Calculated properties

Compound; System; Method; Remark; Result
gas-phase reaction TiCp2Et2 → TiCp2Et + Et; -; ωB97M(2)//PBE0-D3(BJ); -; ΔH_diss(298 K) of the bond 176.6 kJ mol⁻¹
gas-phase reaction MgCp(iPr) → MgCp + iPr; -; r²SCAN-D4//PBE0-D3(BJ); not checked against measurements; ΔH_diss(298 K) of the bond 185.9 kJ mol⁻¹
the gas-phase reaction ZnMe(OEt) → ZnMe + OEt; -; CCSD(T)//PBE0-D3(BJ); not checked against measurements; ΔH_diss(298 K) of the bond 384.0 kJ mol⁻¹
gas-phase reaction Si(NMe2)3(O2CH) → Si(NMe2)3 + O2CH; -; r²SCAN-D4//PBE0-D3(BJ); not checked against measurements; ΔH_diss(298 K) of the bond 472.6 kJ mol⁻¹
the gas-phase reaction InCl2 → InCl + Cl; -; ωB97M-V//PBE0-D3(BJ); not checked against measurements; "ΔH_diss(298 K) of the bond 185.8 kJ mol⁻¹; reaction Gibbs energy, ΔrG, at T = 298 K and p = 1 bar 155 kJ mol⁻¹; reaction Gibbs energy, ΔrG, at T = 500 K and p = 1 bar 134 kJ mol⁻¹; reaction Gibbs energy, ΔrG, at T = 700 K and p = 1 bar 112 kJ mol⁻¹"
gas-phase reaction Si(NMe2)3(NSi2H6) → Si(NMe2)3 + NSi2H6; NSi2H6: disilylamido; ωB97M-V//PBE0-D3(BJ); not checked against measurements; "ΔH_diss(298 K) of the bond 512.6 kJ mol⁻¹; reaction Gibbs energy, ΔrG, at T = 298 K and p = 1 bar 444 kJ mol⁻¹; reaction Gibbs energy, ΔrG, at T = 500 K and p = 1 bar 399 kJ mol⁻¹; reaction Gibbs energy, ΔrG, at T = 700 K and p = 1 bar 355 kJ mol⁻¹"
gas-phase reaction ZrF4(NHMe2) → ZrF4 + HNMe2; -; PBE0-D3(BJ); not checked against measurements; "ΔH_diss(298 K) of the bond 102.7 kJ mol⁻¹; ΔS(298 K, 1 bar) for the reaction 153 J/(mol K)"
gas-phase reaction SeHMe → SeMe + H; -; ωB97M-V//PBE0-D3(BJ); -; "ΔH_diss(298 K) of the bond 309.3 kJ mol⁻¹; reaction Gibbs energy, ΔrG, at T = 298 K and p = 1 bar 279 kJ mol⁻¹; reaction Gibbs energy, ΔrG, at T = 500 K and p = 1 bar 258 kJ mol⁻¹; reaction Gibbs energy, ΔrG, at T = 700 K and p = 1 bar 236 kJ mol⁻¹"